DFT results

## BaCuSi2P3 (P2_1/m, monoclinic), Ge atom occupying a P lattice site, site 4f at 0.38 0.55 0.25
r²SCAN with HSE06 band edges results
remark: further charges may be stable
transition level above valence band (0/-1): 0.50 eV
transition level below conduction band (0/-1): 0.64 eV

## diyttrium tritelluride (R-3m, rhombohedral), H interstitial
HSE06 hybrid DFT results
transition level above valence band (+1/-1): 0.79 eV
transition level below conduction band (+1/-1): 0.72 eV

## geikielite (magnesium titanium trioxide), Pm atom occupying a Mg lattice site
r²SCAN with HSE06 band edges results
remark: further charges may be stable
emission width at 300 K (hole capture at charge 0): 0.67 eV

## zinc-blende GaP (F-43m), O on P's site next to a vacancy of P
HSE06 hybrid DFT results
remark: the host may rearrange around O_P–v_P(+2); O_P–v_P can rearrange into a lower defect
net spin moment (charge +2): 0 μB